DFT results

Compound  System  Functional  Spin moment inside the atomic spheres of the bromine at 17.26 fs [Bohr magnetons]  Spin moment inside the atomic spheres of the bromine at 37.84 fs [Bohr magnetons]  Spin moment inside the atomic spheres of the bromine at 62.62 fs [Bohr magnetons]  Spin moment inside the atomic spheres of the bromine at 87.49 fs [Bohr magnetons]  Spin moment inside the atomic spheres of the bromine at 122.26 fs [Bohr magnetons]
clean Cu(110) surface after addition of 1.4 Br/nm²  recoil ejection of Br from the surface, 3.864 eV Br recoil perpendicular to and away from the surface, outermost site, 2 Br–Cu surface bonds, cell area 0.72 nm², 0 K, one run  r2SCAN molecular dynamics  0.00  0.00  0.00  0.00  0.36